- clean TiN(100), (dimethylamino)trimethylsilane adsorbed, 1.16 nm² supercell: transition-state theory on r2SCAN+rVV10 (remark: not checked against measurements) Arrhenius desorption activation energy of the intact molecule at 250 °C 1.11 eV, log10 of the prefactor of molecular desorption in s⁻¹ at 250 °C 19.3, 150 °C rate constant for desorption as the intact molecule, as log10(k/s⁻¹) 6.1, 250 °C rate constant for desorption as the intact molecule, as log10(k/s⁻¹) 8.7, 350 °C rate constant for desorption as the intact molecule, as log10(k/s⁻¹) 10.4, 450 °C rate constant for desorption as the intact molecule, as log10(k/s⁻¹) 11.6